We ran ωB97M-V//ωB97X-D3(BJ) on the breakup of the free negative ion CuHCl⁻ into CuCl and H⁻ fragments (remark: not checked against measurements; the double hybrid and the other functionals disagree) and found that its dissociation energy at 0 K is 4.13 eV.